{"compound": "aminated (001) facet of monoclinic HfO2 with bridge sites occupied by NH2 at 3.8 groups/nm² and OH at 3.8 groups/nm²", "system": "reaction N-H* + MoO2Cl2 → N-MoO2Cl* + HCl at a full inhibitor layer of aniline (bound by aniline + NH2* → C6H6N* + NH3; 3.8 per nm²), less one molecule per cell,, surface cell area 1.06 nm², p = 10 Pa", "method": "transition-state theory on r²SCAN+rVV10", "remark": "not checked against measurements; an unconfirmed saddle; the slab has a lower form; with estimated vibrations", "log10(r_net / s⁻¹) per site at 250 °C, competing reactions neglected": 4.0, "log10(r_net / s⁻¹) per site at 400 °C, competing reactions neglected": 3.6, "log10(r_net / s⁻¹) per site at 550 °C, competing reactions neglected": 2.8}